Simulation summary

Calculations on the reaction Ti(N(CH3)2)2Cl2* → Ti(N(CH3)2)2Cl* + Cl* on Si-terminated C54-TiSi2(111) precovered with 8.8 Cl per nm² (simulation cell of 1.36 nm² in the surface plane) with r2SCAN+rVV10//rev-vdW-DF2 (remark: the same calculation in rev-vdW-DF2 missed its lab check on clean surfaces' barriers; the barrier may be too high, as the path starts above the reactants' lowest state; the saddle has no imaginary mode on a rigid slab; the surface itself rearranges; counts from the reactant's rearranged layer; the top may be too high, as its layer is in a higher form than the reactant's; the search may have missed a lower arrangement of the layer; may include a further rebuilding of the surface) yield an apparent activation barrier, referenced to the gas-phase reactant of 1.51 eV. Calculations on the reaction Rh(MeCp)(chd)* → Rh(cyclo[CH2CHCHCHCHCH])(MeCp)* + H* on Rh(111) precovered with 7.6 O per nm² (1.57 nm² cell, chd: 1,3-cyclohexadiene) with optB88-vdW//rev-vdW-DF2 (remark: the same calculation in rev-vdW-DF2 missed its lab check on clean surfaces' barriers; the layer has a lower arrangement that the search missed; the layer rearranges into a higher form than its reference, and a lower one may exist; the search may have missed a lower arrangement of the layer; any barrier to entering the layer is left out) yield an apparent activation barrier, referenced to the gas-phase reactant of -0.71 eV. Calculations on the transfer of one hydrogen atom from HCHO* to the surface, leaving HCO*, on Mo(110) initially covered with 2.3 Cp rings/nm² (simulation cell of 1.75 nm² in the surface plane) with optB88-vdW//rev-vdW-DF2 (remark: the same calculation in rev-vdW-DF2 missed its lab check on clean surfaces' barriers; any barrier to entering the layer is left out) yield an apparent activation barrier, referenced to the gas-phase reactant of -1.93 eV. Calculations on the reaction Ru(cymene)(tmm)* → Ru(cyclo[C(CH(CH3)2)CHCHC(CH2)CHCH])(tmm)* + H* on Ru(0001) precovered with 7.5 CO per nm² (1.59 nm² cell, cymene: p-cymene, tmm: trimethylenemethane) with RPBE//rev-vdW-DF2 (remark: any barrier to entering the layer is left out) yield an apparent activation barrier, referenced to the gas-phase reactant of 3.57 eV. Calculations on HBr(ad) → Br(ad) + H(ad) on the Si-terminated tetragonal WSi2(112) slab pre-dosed with 6.4 Br per nm² (simulation cell of 1.24 nm² in the surface plane) with r2SCAN+rVV10//rev-vdW-DF2 (remark: the same calculation in rev-vdW-DF2 missed its lab check on clean surfaces' barriers; the layer has a lower arrangement that the search missed; the surface itself rearranges) yield an apparent activation barrier, referenced to the gas-phase reactant of 0.27 eV and a difference in gas-referenced transition-state energy between the covered and clean surfaces (covered − clean) of 0.57 eV. With optB88-vdW//rev-vdW-DF2, we obtain for the dissociation of adsorbed MoOCl4 into adsorbed MoCl4 and O on the H-covered, Si-terminated Mo3Si(110) surface (14.8 H nm⁻²) (simulation cell of 1.35 nm² in the surface plane) (remark: the same calculation in rev-vdW-DF2 missed its lab check on clean surfaces' barriers; the saddle has no imaginary mode on a rigid slab; the layer rearranges into a higher form than its reference, and a lower one may exist; any barrier to entering the layer is left out; the saddle is mainly another motion than the bond's breaking) an apparent activation barrier, referenced to the gas-phase reactant of -2.21 eV. With optB88-vdW//rev-vdW-DF2, we obtain for the reaction Si3H8* → SiH3SiHSiH3* + H* on Si-terminated TaSi2(10-12) precovered with 7.9 Br per nm² (1.53 nm² cell) (remark: the same calculation in rev-vdW-DF2 missed its lab check on clean surfaces' barriers; the layer has a lower arrangement that the search missed; the surface itself rearranges; the layer rearranges into a higher form than its reference, and a lower one may exist; may include a further rebuilding of the surface; only an estimate, as no saddle converged) an apparent activation barrier, referenced to the gas-phase reactant of 1.37 eV. With optB88-vdW//rev-vdW-DF2, we obtain for the reaction Co(iPr-amd)2* → Co(CH3CH(CH3)NC(CH3)NC(CH3)CH3)(iPr-amd)* + H* on Co/Si-terminated CoSi(100) precovered with 5.1 Cl per nm² (1.56 nm² cell, iPr-amd: N,N'-diisopropylacetamidinate) (remark: the same calculation in rev-vdW-DF2 missed its lab check on clean surfaces' barriers; any barrier to entering the layer is left out) an apparent activation barrier, referenced to the gas-phase reactant of -1.15 eV. With rev-vdW-DF2, we obtain for Ir(hfac)(CO)2* → Ir(CF3C(O)CC(CF3)O)(CO)2* + H* on Ir(211) + 7.7 CO/nm² (1.82 nm² cell, hfac: hexafluoroacetylacetonate) (remark: this method missed its lab check on clean surfaces' barriers) an apparent activation barrier, referenced to the gas-phase reactant of 0.10 eV and a difference in gas-referenced transition-state energy between the covered and clean surfaces (covered − clean) of 2.72 eV. Calculations on the reaction Si2H6* → 2 SiH3* on Si-terminated CoSi2(111) precovered with 3.4 (EtCp) per nm² (1.49 nm² cell) with RPBE//rev-vdW-DF2 (remark: the layer has a lower arrangement that the search missed; DFT didn't follow the whole path) yield an apparent activation barrier, referenced to the gas-phase reactant of 3.42 eV. With optB88-vdW//rev-vdW-DF2, we obtain for the dissociation of adsorbed TiCl4 into adsorbed TiCl3 and Cl on the Ti-covered, Al-terminated Al3Ti(110) surface (17.9 Ti nm⁻²) (simulation cell of 1.4 nm² in the surface plane) (remark: the same calculation in rev-vdW-DF2 missed its lab check on clean surfaces' barriers; the surface itself rearranges) an apparent activation barrier, referenced to the gas-phase reactant of -6.65 eV and a difference in gas-referenced transition-state energy between the covered and clean surfaces (covered − clean) of -4.82 eV. Calculations on dissociation of adsorbed SiH3CH3 into adsorbed CH3 and SiH3 on the Si-terminated (112) surface of tetragonal MoSi2 carrying 16.9 Si adatoms per nm² (simulation cell of 1.24 nm² in the surface plane) with RPBE//rev-vdW-DF2 (remark: the layer has a lower arrangement that the search missed; the surface itself rearranges; counts from the reactant's rearranged layer; the top may be too high, as its layer is in a higher form than the reactant's) yield an apparent activation barrier, referenced to the gas-phase reactant of 1.73 eV. Calculations on the reaction Ru(chd)(CO)3* → Ru(CO)3* + chd* on Al-terminated RuAl(100) precovered with 14.9 Al per nm² (1.61 nm² cell, chd: 1,3-cyclohexadiene) with RPBE//rev-vdW-DF2 (remark: the layer is metastable; DFT didn't follow the whole path) yield an apparent activation barrier, referenced to the gas-phase reactant of 1.81 eV. Calculations on the reaction Al(N(CH3)2)3* → Al(N(CH3)2)2* + N(CH3)2* on Al/Ni-terminated NiAl(110) precovered with 1.2 iPr-dad per nm² (1.64 nm² cell, iPr-dad: 1,4-diisopropyl-1,4-diazabutadiene) with RPBE//rev-vdW-DF2 (remark: any barrier to entering the layer is left out) yield an apparent activation barrier, referenced to the gas-phase reactant of 1.93 eV. Calculations on the reaction Ni(EtCp)2* → Ni(EtCp)* + (EtCp)* on Ni/Si-terminated NiSi(111) precovered with 1.3 (EtCp) per nm² (1.54 nm² cell) with RPBE//rev-vdW-DF2 (remark: any barrier to entering the layer is left out; DFT didn't follow the whole path) yield an apparent activation barrier, referenced to the gas-phase reactant of 1.31 eV. Calculations on the surface reaction SiH3Cl* → SiH2Cl* + H* over IrSi(011), Si-terminated, axes b < a < c, with a preadsorbed F density of 10.2 per nm² (simulation cell of 1.57 nm² in the surface plane) with optB88-vdW//rev-vdW-DF2 (remark: the same calculation in rev-vdW-DF2 missed its lab check on clean surfaces' barriers; the layer has a lower arrangement that the search missed; the saddle has no imaginary mode on a rigid slab; the surface itself rearranges; counts from the reactant's rearranged layer; the top may be too high, as its layer is in a higher form than the reactant's; the search may have missed a lower arrangement of the layer; may include a further rebuilding of the surface; any barrier to entering the layer is left out; DFT didn't follow the whole path) yield an apparent activation barrier, referenced to the gas-phase reactant of -0.16 eV.